DFT results

compound	symmetry	case	functional	248 nm extinction ratio as a wire-grid polarizer [dB]	wire-grid polarizer transmittance at 248 nm [%]
Pt₂ZrSe₄	I4₁/a	-	Meep, on r2SCAN+rVV10 with the gap of HSE06	40.5	40
LiVN₂	I4̄2d	-	Meep, on r2SCAN with the gap of HSE06	29.7	45
Ti₃V₂O₁₁	C2/c	gap: own, wavelength: 248, period: 100, width: 30, height: 150	Meep, on r2SCAN+U	28.6	44
SrCaTe₂	R3̄m	-	Meep, on r2SCAN with the gap of HSE06	41.8	41